r2SCAN run on LaMg6In2 [P4/mmm, No. 123] (remark: metallic, and in good metals electrons carry most of the heat) finished: bulk over shear modulus = 1.69, longitudinal sound speed = 4.62 km/s, transverse sound speed = 2.66 km/s, mean sound speed = 2.95 km/s, Debye temperature = 301 K, minimum lattice thermal conductivity = 0.65 W/(m K)